Compound & Space group & Case & Theory & Remark & Result & observed \\
\hline
In₄HgTe₃ & P2/c & - & GGA-PBEsol & - & average volume per atom 28.9 Å³/atom & - \\
HfTi₃CrC₅ & R3m & under biaxial strain of -1.5% in the (0001) plane & LDA & - & N(E) within ~0.2 eV of E_F 0.289 states/eV per atom & - \\
Mg₂TiSiN₄ & Pm & - & N12-SX & doubtful: it includes the strain energy of another functional's geometry & energy per atom referenced to the Pmn21 atomic arrangement 28.16 meV/atom & - \\
Ti5Al11 & P4mm & - & GGA-PBEsol & - & a-axis length 3.892 Å; c 16.38 Å; mass per unit volume 3.588 g/cm^3; ⟨d_NN⟩ 2.743 Å & - \\
IrCr₂BiO₈ & Cmmm & - & MVS & doubtful & N(E) within ~0.4 eV of E_F 0.225 states/eV per atom; spin polarization near the Fermi level 88.84 %; largest local spin magnetic moment μ_spin 2.679 μ_B & - \\
KAsH₄ & C2 & - & GGA-PBEsol & - & ⟨d⟩ from the K site to its 6 NNs 2.743 Å & - \\
WMoC & Pca21 & +1.6% uniaxial strain along [001] & r²SCAN & - & a-axis length 6.057 Å; lattice constant b 4.695 Å; c 5.297 Å; mass per unit volume 12.87 g/cm^3; ⟨d_NN⟩ 2.105 Å; shortest bond length from C to its first coordination sphere 2.102 Å & - \\
TaWCo₃Cu & R3m & - & PBEsol+DMFT & - & maximum long-time d-shell magnetic moment in the paramagnetic phase 0.462 μ_B; maximum instantaneous local moment of a d shell 1.537 μ_B; quasiparticle mass enhancement 1.508 & - \\
NbMoTe₄ & - & two-dimensional crystal & GGA-PBEsol & - & formation enthalpy -0.34 eV/atom & - \\
VTi₂NbO₈ & Cmm2 & same cell size and shape as VHf₂NbO₈ & r²SCAN & - & N(E) within ~0.4 eV of E_F 0.252 states/eV per atom; spin polarization near the Fermi level 99.38 %; largest local spin magnetic moment μ_spin 1.806 μ_B & - \\
Na₂UO₄ & I4/mmm & - & GGA-PBEsol & without LO-TO splitting & top zone-centre optical mode 729 1/cm & - \\
Y₂AuCd & Fm3̄m & - & BLYP & - & lowest optical-branch frequency at the BZ center (negative for an imaginary mode) 37.92 1/cm & - \\
C₈H₇NTe₂ & P2₁ & - & HSE06+D3 & - & computed energy band gap 1.16 eV & - \\
LiTa3O8 & P21/c & - & GGA-PBEsol & - & formation enthalpy -2.84 eV/atom & - \\
wurtzite BeO & - & -3.6% [11̄00] uniaxial strain, lateral dimensions fixed & r2SCAN+rVV10 & - & CBM effective mass 0.61 mₑ & - \\
ordered In₀.₅Ga₀.₅Sb & P3m1 & - & GGA-PBEsol & - & average volume per atom 31.6 Å³/atom & - \\
Ag₃Pd₅ & C2/m & C2/m chemical order, 54% hetero-pairs & MACE-MPA-0 (machine-learned potential) & - & formation enthalpy -0.02 eV/atom & - \\
In₅GaNAs₅ & Cm & pressurized to 6 GPa & LAK & - & N(E) within ~0.4 eV of E_F 0.067 states/eV per atom & - \\
K4NiP2 & R-3m & on the lattice of K4PtP2 & HSE06 & - & largest local spin magnetic moment μ_spin 1.180 μ_B & - \\
InPt5Pd2 & I4/mmm & - & HSE06 & - & average volume per atom 15.5 Å³/atom & - \\
ordered W₀.₅Mo₀.₅Te₂ & Cmm2 & - & r2SCAN+rVV10 & - & a-axis length 3.558 Å; lattice constant b 14.55 Å; c 6.130 Å; mass per unit volume 8.273 g/cm^3; ⟨d_NN⟩ 2.723 Å & - \\
CaBi₂NbO₆ & R3 & - & LDA & - & N(E) within ~0.2 eV of E_F 0.216 states/eV per atom & - \\
CdI2-type SnSe₂ & - & (101̄0) in-plane biaxial strain of +1.5%, no out-of-plane cell relaxation & MS-PBEl & - & computed energy band gap 0.95 eV & unstrained SnSe2 (CdI2 type (C6), P-3m1): band gap 1.0 eV (indirect) \\
V₃MoCo₃Al & P6̄m2 & - & vdW-DF-C09 & doubtful: it includes the strain energy of another functional's geometry & formation enthalpy 0.02 eV/atom & - \\